Calculated properties

r2SCAN meta-GGA run on amorphous InGaZnO4 quenched at 270 K/ps, O atom (bonded to 3 In and 1 Zn; 2.57 Å from the defect) at interstitial H (charge -1; as H on metal; nearest metals Ga at 1.5 Å, Zn at 2.5 Å, In at 2.6 Å, Zn at 2.9 Å and In at 3.3 Å) (remark: not checked against measurements; a learned potential made the glass; usually not the lowest form at this charge; without the cell's charged background, about 0.2 eV higher per unit of positive charge; with the core hole its sign may differ) finished: initial-state O 1s core-level binding energy shift relative to the O average in the defect-free film = -0.33 eV, O 1s binding energy shift in the initial-state approximation, relative to the same atom without the defect = -0.02 eV